Na2NiCl2F2 in C2/m
functional: r²SCAN+U
effective density of states in the valence band at 300 K: 7.5e+19 cm^-3
energy offset ΔE to the next same-spin valence band: 0.10 eV
depth of the opposite-spin valence-band top below the VBM: 0.33 eV

C16H28CuN4O14 in P-1
functional: r²SCAN+rVV10
effective density of states in the valence band at 300 K: 4e+20 cm^-3
energy offset ΔE to the next same-spin valence band: 0.55 eV
depth of the opposite-spin valence-band top below the VBM: 0.22 eV